r²SCAN predicts that La12Fe6Sn intermetallic (space group Im-3) has a G-modulus of 13.8 GPa, a Young's modulus of elasticity of 36.7 GPa, a transverse contraction ratio of 0.33, a crystal density of 6.41 g cm⁻³, a bulk modulus (K) of 37.0 GPa and a universal elastic anisotropy (A_U) of 0.03.
r²SCAN predicts that La3Mg3Zn8 intermetallic (space group Immm) has a reflectance at 450 nm of 64 %, a reflectance at 550 nm of 62 %, a reflectance at 633 nm of 63 % and a reflectance at 650 nm of 63 %.
r²SCAN predicts that Ni12IrGe3 (space group P4/mmm) has a DOS at E_F of 0.81 per eV per atom.
r²SCAN+rVV10 shifted to the HSE06 gap predicts that Rb4SnO3 (rubidium tin oxide) (space group Cc) has a n (E ∥ b, λ = 589 nm) of 1.98, a RI at 589 nm (vibration direction 17° from a) of 2.02 and a n at 589 nm along the indicatrix axis 41° from the crystallographic c axis of 2.06.
r²SCAN+U gives Sr2TiMoO6 (space group C2/m) a formation energy per atom of -3.04 eV atom⁻¹.
r²SCAN+U gives BaMn2FeSi2O9 (space group C2) a G-modulus of 46.6 GPa, a Young's modulus of elasticity of 123 GPa, a transverse contraction ratio of 0.32, a crystal density of 4.42 g cm⁻³, a bulk modulus (K) of 104 GPa and a universal elastic anisotropy (A_U) of 1.2.
r²SCAN predicts that Na2YBiS4 (space group P2/m) has a formation energy per atom of -1.51 eV atom⁻¹.
r²SCAN gives MgRh4ZnAl2 intermetallic (space group P4/mmm) a N_4d(E_F) of Rh in states/(eV·Rh atom) of 0.36, a N_3d(E_F) of Zn in states/(eV·Zn atom) of 0.016 and a N_3p(E_F) of Al in states/(eV·Al atom) of 0.16.